Compound	System	Theory	Remark	dTS(S–C) of the bond cleaved in the reaction [Å]	Lower bound on ν_imag of the transition state [cm-1]	ZPE contribution to the barrier height [eV]
bare Mo(110)	reaction C2H5S* → C2H5* + S* at a full inhibitor layer of diethyl sulfide (bound by Et2S → C2H5S* + C2H5*; 2.6 per nm²), 1.54 nm² cell	r2SCAN+rVV10	other bonds change too; the reference surface relaxed to a lower form	2.26	380	-0.05